Simulation summary

formula	symmetry	system	theory	germanium-73 quadrupole coupling constant (QCC) [MHz]	local spin population from Voronoi analysis [electrons]
rutile germania	P42/mnm	Co_{Ge}, charge -2, spin 3/2, about D2h symmetry, nucleus: Ge with 6 O at 1.81 to 1.93 Å, 3.43 Å from the atom with the most spin, mean of 4 alike	DD-PBE0 on HSE06 geometries	34.2	0.002